Calculated properties

| Compound | Symmetry | lab value | Functional | Result |
|---|---|---|---|---|
| ScFeRu | Imma | - | r²SCAN+SOC | MCA constant 1.22 MJ/m³; MCA energy 0.36 meV per magnetic atom; anisotropy field 4.9 T; hardness parameter κ 1.97; upper limit of the energy product 79 kJ/m³ |
| FeSiB | C2/m, monoclinic | - | r²SCAN+SOC | MCA constant 0.098 MJ/m³; MCA energy 0.018 meV per magnetic atom |
| quaternary Heusler TaFeCoAl | - | - | r²SCAN+SOC | MCA constant -2.00 MJ/m³; MCA energy -0.32 meV per magnetic atom |
| MoMnSi | P-62m, hexagonal | - | r²SCAN+SOC | MCA constant 0.74 MJ/m³; MCA energy 0.19 meV per magnetic atom; anisotropy field 6.7 T; hardness parameter κ 3.48; upper limit of the energy product 15 kJ/m³ |
| MnHfSb2O8 | Cmmm | - | r²SCAN+SOC | MCA constant 0.018 MJ/m³; MCA energy 0.017 meV per magnetic atom |
| CrCo2Zn | P4/mmm | - | r²SCAN+SOC | MCA constant 0.21 MJ/m³; MCA energy 0.021 meV per magnetic atom |
| V(CN2)F | Cmcm, orthorhombic | - | r²SCAN+SOC | MCA constant 0.14 MJ/m³; MCA energy 0.045 meV per magnetic atom |
| GdBi2O4Cl | P4/mmm, tetragonal | - | r²SCAN+SOC | MCA constant 0.068 MJ/m³; MCA energy 0.058 meV per magnetic atom |
| TiFeIr6 | P4/mmm, tetragonal | - | r²SCAN+SOC | MCA constant 3.34 MJ/m³; MCA energy 2.3 meV per magnetic atom |
| SrEuH2Br2 | P4mm, tetragonal | - | r²SCAN+SOC | MCA constant 0.51 MJ/m³; MCA energy 0.41 meV per magnetic atom; anisotropy field 2.0 T; hardness parameter κ 1.26; upper limit of the energy product 81 kJ/m³ |
| ScFe10Si2 | Immm, orthorhombic | - | r²SCAN+SOC | MCA constant 0.057 MJ/m³; MCA energy 0.0058 meV per magnetic atom; anisotropy field 0.085 T; hardness parameter κ 0.16; upper limit of the energy product 108 kJ/m³ |
| FeNi | Pmmn, orthorhombic | FeNi (L1_0, P4/mmm): magnetic anisotropy constant = 1.3 MJ/m³ (298 K) | r²SCAN+SOC | MCA constant 0.47 MJ/m³; MCA energy 0.033 meV per magnetic atom; anisotropy field 0.65 T; hardness parameter κ 0.42; upper limit of the energy product 610 kJ/m³ |
| Fe2Zn3 | I4/mmm | - | r²SCAN+SOC | MCA constant 0.20 MJ/m³; MCA energy 0.040 meV per magnetic atom; anisotropy field 0.54 T; hardness parameter κ 0.54; upper limit of the energy product 175 kJ/m³ |
| Ti3Ta2Co2 | C2/m, monoclinic | - | r²SCAN+SOC | MCA constant 0.34 MJ/m³; MCA energy 0.11 meV per magnetic atom |
| Co6CuP4 | P-6m2 | - | r²SCAN+SOC | MCA constant -0.024 MJ/m³; MCA energy -0.0060 meV per magnetic atom |
| WCoNi2 | Cmcm, orthorhombic | - | r²SCAN+SOC | MCA constant 0.87 MJ/m³; MCA energy 0.25 meV per magnetic atom |